| Compound | Space group | Theory | b-axis hole mass mh,b [mₑ] | Effective hole mass parallel to a [mₑ] | Hole eff. mass (c direction) [mₑ] |
|---|---|---|---|---|---|
| Cu3Mo2O9 | Pnma | DFT-r2SCAN | 7.2 | 22 | 46 |